HSE12s predicts that the neutral $\mathrm{V_{Ta}}$ defect in FeTaAs in Pnma (24-site supercell) has an average DOS within approximately ±0.4 eV of the Fermi level of 0.357 states/eV per atom. r²SCAN gives AlIn$_4$P$_3$SbAs in Cm an average volume per atom of 26.8 Å^3/atom. HSE predicts that a (010)-oriented surface of Bi$_3$SbTe$_6$ in P2$_1$/m (thickness t = 4.3 Å) has an IP of 5.30 eV. r²SCAN predicts that the $\mathrm{Zn_{Cd}}$ defect in ordered Cd$_{0.25}$Hg$_{0.75}$S in Pmn2$_1$ (1 out of 4) has an a-axis lattice constant of 8.326 Å, a b lattice parameter of 7.214 Å, a lattice parameter c of 6.808 Å, an average nearest-neighbor distance at the 4-coordinate dopant site of 2.358 Å and a change in cell volume per atom of -1.690 %.